First-principles data

Compound & Functional & Breaking Zr-C bond distance at the TS [Å] & ν‡ (magnitude of the imaginary frequency, fixed slab) [1/cm] & net Bader charge on the adsorbate in the activated complex [e] & ZPE correction to the forward barrier [eV] \\
\hline
the reaction Zr(CH3)2(Cp)* → Zr(CH3)(Cp)* + CH3* on Al-terminated D023-ZrAl3(110) & rev-vdW-DF2 & 3.15 & 109 & -0.60 & -0.02 \\